DFT results

[LAK on r²SCAN geometries] indium zinc oxide (amorphous, 1 In per 1 Zn), Zn atom (bonded to 4 O at 1.95 to 2.02 Å), melt-quench model no. 2, without defects (remark: such values missed their lab check; a learned potential made the glass; the sign means little, as η is near 1): quadrupole coupling C_Q of ⁶⁷Zn = -14.6 MHz
[transition-state theory on HSE06//r²SCAN+rVV10 with r²SCAN+rVV10's prefactor] W/α-Al₂O₃(0001) (single adatom, clean surface) (remark: the same calculation in r2SCAN+rVV10 missed its lab check on barriers; assumes that the spin changes freely along the path): rate per path of hopping in the easiest direction (25 °C) = 0.33 s⁻¹, rate per path of hopping in the easiest direction (100 °C) = 150 s⁻¹, rate per path of hopping in the easiest direction (250 °C) = 160000 s⁻¹, rate per path of hopping in the easiest direction (400 °C) = 7.5e+06 s⁻¹
[r²SCAN+rVV10 with HSE06 band edges] In₃AlAs₄ (P-43m, cubic), Si_As, ordered phase of the alloy (remark: not converged with the cell's size; spin-orbit coupling matters here, and is left out; this method missed its lab check): transition level above valence band (0/-1) = 0.10 eV, transition level below conduction band (0/-1) = 0.94 eV
[RPBE] lone iridium adatom at an A step on Ir(111) whose edge has manganese in every second site (remark: the same calculation in r2SCAN+rVV10 missed its lab check on metal adatoms; the adatom is metastable, as it's lower once it enters or rearranges the surface; the added element's arrangement is assumed): adsorption energy at the step's foot, from the free atom (negative if bound) = -6.080 eV
[r²SCAN+rVV10] atomic H adsorbed on 4H-SiC(0001), with one H on each top Si atom, coverage 1.02 per nm² (remark: not checked against measurements; at best metastable, as a reacted form is lower in r2SCAN+rVV10; a bond of the surface opens): adsorption energy (negative if bound) = -0.13 eV, adsorption energy (against half a free H2 molecule) = 2.20 eV
[HSE06 + transition-state theory with a kT/h prefactor] oxygen vacancy (V_O) close to the interface between amorphous HfO₂ and amorphous In₂O₃, 2.0 Å into the amorphous HfO2 from interface 1, total charge +1, reaction: H in the O vacancy → the vacancy + H on a nearby anion (remark: one path at one site in one model; the products have a lower arrangement; not checked against measurements): log10 of the zero-point-corrected reverse rate per second (at 125 °C) = 2.5, log10 of the zero-point-corrected reverse rate per second (at 400 °C) = 7.0
[r²SCAN-D4//ωB97X-D3(BJ)] the gas-phase dissociative electron attachment e⁻ + CF3CH=CHCF3 → CF3CHCHCF2 + F⁻, parent molecule: (E)-1,1,1,4,4,4-hexafluoro-2-butene (remark: not checked against measurements): thermochemical threshold energy at 0 K = 1.25 eV
[r²SCAN molecular dynamics] rearranged form of amorphous SiO2 with OH, then modified (added HF: 0.7 per nm²), recoil ejection of F from the surface, kick along the outward normal to the F atom, which has 1 F-Si bond to the surface and lies 1.47 Å below the highest atom, 1.45 nm² cell at 0 K, one trajectory after a recoil of 9.178 eV (remark: a learned potential made the glass): kinetic energy of the F along the normal (at 5.75 fs) = 7.61 eV, kinetic energy of the F along the normal (at 12.3 fs) = 5.39 eV, kinetic energy of the F along the normal (at 18.69 fs) = 3.88 eV, kinetic energy of the F along the normal (at 27.52 fs) = 2.70 eV, kinetic energy of the F along the normal (at 38.02 fs) = 2.08 eV, kinetic energy of the F along the normal (at 50.02 fs) = 1.78 eV
[ωB97M-V//ωB97X-D3(BJ)] gaseous GeH3Cl, name: chlorogermane (remark: not checked against measurements): adiabatic ionization energy = 10.97 eV, adiabatic electron affinity = 0.16 eV, anion vertical detachment energy = 2.17 eV
[PBEsol + Boltzmann transport with a constant mean free path] CsCl-type ScCd, r²SCAN geometry (remark: not checked against measurements): transverse orbital magnetoresistance Δρ/ρ (averaged over three axes, with field times mean free path at 100 T nm) = 1.1 %, transverse orbital magnetoresistance Δρ/ρ (averaged over three axes, with field times mean free path at 1000 T nm) = 22 %, longitudinal orbital magnetoresistance Δρ/ρ (averaged over three axes, with field times mean free path at 100 T nm) = 0.24 %, longitudinal orbital magnetoresistance Δρ/ρ (averaged over three axes, with field times mean free path at 1000 T nm) = 4.5 %
[r²SCAN+rVV10] bare W(110) slab, HfCl4 adsorbed on a full inhibitor layer of diethyl sulfide (bound by Et2S → C2H5S* + C2H5*; 2.7 per nm²), less one molecule per cell,, 1.48 nm² supercell (remark: not checked against measurements): molecular adsorption energy (negative if bound) = -2.40 eV
[HSE06 ΔSCF on r²SCAN geometries] InGaZnO₄ in a low-density amorphous state at 4.75 g/cm³, hydroxyl's O at interstitial H (charge +1) (remark: a learned potential made the glass; without the cell's charged background, about 0.2 eV higher per unit of positive charge; some sites aren't minima in HSE06; some sites include a lasting rearrangement of the glass): core-level O 1s binding-energy shift (relative to its element's mean in the defect-free film, mean over the 3 sites where it's bonded to 2 In and 1 Zn) = 1.61 eV, core-level O 1s binding-energy shift (relative to its element's mean in the defect-free film, mean over the 3 sites where it's bonded to 3 In) = 1.93 eV, core-level O 1s binding-energy shift (relative to its element's mean in the defect-free film, mean over the 3 sites where it's bonded to 1 In and 1 Ga) = 1.94 eV, core-level O 1s binding-energy shift (relative to its element's mean in the defect-free film, mean over the 3 sites where it's bonded to 1 In, 1 Ga and 1 Zn) = 2.00 eV, core-level O 1s binding-energy shift (relative to its element's mean in the defect-free film, mean over the 7 sites where it's bonded to 1 In and 2 Zn) = 1.59 eV
[r²SCAN+rVV10] clean Ag(111) surface after uptake of 3.5 I atoms/nm², removal of one surface atom as Ag(g), 0.86 nm² surface cell (remark: not checked against measurements; an upper bound): removal energy (at the easiest site found, with any ligands taken from the surface) = 3.56 eV
[r²SCAN-D4//ωB97X-D3(BJ)] gas-phase dissociative electron attachment e⁻ + CoCl2(OMe2) → CoCl(OMe2) + Cl⁻ (remark: not checked against measurements): thermochemical threshold energy at 0 K = 0.21 eV
[DFT-HSE06] sinoite (disilicon dinitride oxide), Fe_Si, charge 0, spin 2, about C1 symmetry, nucleus: Fe with 1 O at 1.77 Å and 3 N at 1.81 to 1.88 Å, part of the defect and with the most spin (remark: transition-metal guests' couplings missed their lab check; the orbital term is left out, and may be large): principal ⁵⁷Fe hyperfine value (smallest in size) = -10.4 MHz, principal ⁵⁷Fe hyperfine value (middle in size) = -16.0 MHz, principal ⁵⁷Fe hyperfine value (largest in size) = -18.1 MHz, core-polarization part of the isotropic ⁵⁷Fe hyperfine coupling = -29.2 MHz
[ωB97M-V//ωB97X-D3(BJ)] gas-phase fragmentation of the In(SiCl₃)Cl₂⁻ anion to In(SiCl₃)Cl⁻ and atomic chlorine (remark: not checked against measurements): dissociation energy at 0 K = 2.98 eV
[optB88-vdW//rev-vdW-DF2] SiClF3 adsorbed on Si-terminated IrSi(011) (axes b < a < c) (remark: the same calculation in rev-vdW-DF2 missed its lab check on binding energies): harmonic free energy of adsorption at 10 Pa (200 °C) = 0.76 eV, harmonic free energy of adsorption at 10 Pa (300 °C) = 0.99 eV, harmonic free energy of adsorption at 10 Pa (400 °C) = 1.21 eV
[scalar-relativistic LDA] an isolated pair of neutral Au atoms, lowest electronic state found, relative to the separate atoms (remark: not checked against measurements): interaction energy (1 Å apart) = 356.5 eV, interaction energy (1.1 Å apart) = 227.8 eV, interaction energy (1.2 Å apart) = 146.3 eV, interaction energy (1.3 Å apart) = 94.09 eV, interaction energy (1.4 Å apart) = 59.56 eV, interaction energy (1.5 Å apart) = 37.17 eV
[r²SCAN+rVV10] ZrO₂ (polar orthorhombic Pca2₁) doped with Sc on 6.25% of the cation sublattice and charge-balanced by vacancies on 1.56% of O sites, Zr₃₀Sc₂O₆₃ SQS supercell, one configuration, matched to the polar phase's (001) plane at 0% biaxial strain, own lowest-energy orientation: effective coordination number of Sc = 6.2, mean bond length of Sc = 2.139 Å, effective coordination number of Zr = 6.7, mean bond length of Zr = 2.143 Å, effective coordination number of O = 3.4, mean bond length of O = 2.142 Å
[r²SCAN+rVV10 + harmonic transition-state theory on rescaled r²SCAN geometries and vibrations] ruthenium aluminide (RuAl) (Pm-3m, cubic), boron diffusing interstitially (remark: not checked against measurements): log10 of the diffusivity in m²/s (100 °C) = -24.5, log10 of the diffusivity in m²/s (400 °C) = -16.1, log10 of the diffusivity in m²/s (800 °C) = -12.1, activation energy of diffusion (Arrhenius slope at 400 °C) = 1.40 eV, log10 of the diffusion prefactor D0 in m²/s (400 °C) = -5.6
[r²SCAN-D4//ωB97X-D3(BJ)] gas-phase electron-impact dissociative ionization BCl₂(OSiH₃) + e⁻ → SiH₃O⁺ (rearranged) + BCl₂ + 2e⁻ (remark: not checked against measurements): thermochemical threshold energy at 0 K = 12.44 eV
[DFT-r2SCAN] diamond cubic Si (Fd-3m), Y on Si's site, net spin 1 μB at charge 0 and 0 μB at charge -1 (remark: such values missed their lab check): relaxation energy (charge 0, from the geometry of charge -1) = 0.13 eV, Huang Rhys factor (charge 0, from the geometry of charge -1) = 16, effective phonon energy (charge 0, along the 0/-1 configuration coordinate) = 8 meV, relaxation energy (charge -1, from the geometry of charge 0) = 0.18 eV, Huang Rhys factor (charge -1, from the geometry of charge 0) = 19, effective phonon energy (charge -1, along the 0/-1 configuration coordinate) = 9 meV
[DFT-HSE06] orthorhombic tantalum(V) nitride, Ge_Ta, occupying 8f with 6 N neighbours at an average 2.09 Å (remark: not checked against measurements): transition level above valence band (+3/+2) = 0.89 eV, transition level below conduction band (+3/+2) = 1.38 eV
[HSE06 (partly with r²SCAN force constants) + T-matrix and Boltzmann transport] wurtzite gallium(III) nitride (P6₃mc, hexagonal), gallium monovacancy (V_Ga), defect charge -3, conc. 1E20 cm-3, w/o free-carrier scattering, directional avg. (remark: the same calculation in r2SCAN missed its lab check on dopants that give free carriers; the defect's scattering is probably a little low; a lower structure may have been missed; this charge state may not be the stable one): lattice thermal conductivity at 300 K (free paths limited by boundaries to 20 nm) = 14.2 W/(m K), lattice thermal conductivity at 300 K (free paths limited by boundaries to 100 nm) = 27.2 W/(m K), lattice thermal conductivity at 300 K (free paths limited by boundaries to 1000 nm) = 48.7 W/(m K)
[DD-RSH-CAM] rutile stannic oxide (P4₂/mnm, tetragonal), Be_Sn: zero phonon line (hole capture at charge +1) = 2.17 eV, relaxation energy (hole capture at charge +1) = 2.72 eV, mean phonon energy (hole capture at charge +1) = 42 meV, lower bound on the Huang Rhys factor (hole capture at charge +1) = 65.0, classical barrier to nonradiative capture (hole capture at charge +1) = 0.03 eV
[r²SCAN ΔSCF on HSE06 geometries] Al₂O₃ on GaSb(001) (Ga-term.), Al atom (bonded to 4 O at 1.72 to 1.81 Å; 5.8 Å into the amorphous Al2O3 from the interface) in a stack (remark: atoms' shifts narrowly missed their lab check; one small model of the interface; the frozen core made Al's shifts 12% off in test molecules): core-level Al 2p binding-energy shift (relative to the mean line inside the amorphous Al2O3) = -0.07 eV
[ωB97M-V/SMD//B3LYP-D4] the intermediate in the aqueous cleavage of the Ge-Si bond of GeH(GeH3)(SiH3)-SiH3 (a cluster model of SiGe) by water, 3 further explicit waters, in pure water, direct path with no adduct; at this point: with the bond broken and a new group on the center: intrinsic atomic orbital charge on the central Ge = 0.49 e, intrinsic atomic orbital charge on the leaving Si = -0.28 e, Ge-O Wiberg bond order (new bond) = 0.59
[rev-vdW-DF2] S in place of one Cu atom 2.5 Å below the Cu(110) surface: height of S above the clean surface's top atoms = -2.66 Å, displacement of S from the lattice site = 0.19 Å, distance from S to the nearest Cu = 2.40 Å, Bader charge of S = -0.63 e, largest displacement of a host atom = 0.10 Å
[B2GP-PLYP-D3(BJ)//ωB97X-D3(BJ)] gaseous Ni(OAc)2, name: bis(acetato)nickel (remark: not checked against measurements; a ground state's spin is unsure): vertical electron affinity = 1.18 eV, adiabatic electron affinity = 2.02 eV
[RPBE//rev-vdW-DF2] CH₃NC(CH₃)NCH* → CH₂NC(CH₃)NCH* + H* on Al/Co-terminated CoAl(110) (remark: not checked against measurements): reaction energy (each species adsorbed separately) = 0.22 eV
[harmonic transition-state theory on RPBE//rev-vdW-DF2] Ta(NH)I* decomposition to TaI* and NH* over the N-terminated (10-11) facet of epsilon-TaN (remark: the saddle has no imaginary mode on a rigid slab): log10 of the forward rate constant in s⁻¹ (200 °C) = 2.6, log10 of the forward rate constant in s⁻¹ (300 °C) = 4.3, log10 of the forward rate constant in s⁻¹ (400 °C) = 5.6, log10 of the backward rate constant in s⁻¹ (300 °C, per site at unit coverages) = 7.4
[r²SCAN+rVV10] adatom of H on free-standing monolayer WS2 (2H) under 4% biaxial tension (remark: depends on the cell's size; the same atoms are lower as another defect; not checked against measurements): formation energy when neutral (from H2 gas) = 1.58 eV